Calculated properties

compound; space group; system; functional; electronic density of states near the Fermi level (within about 0.4 eV) [states/eV per atom]
orthorhombic Sn4Cu3PdSr2; #21; substitutional Zr impurity at the Sr site, 1 in 6; vdW-DF2; 0.446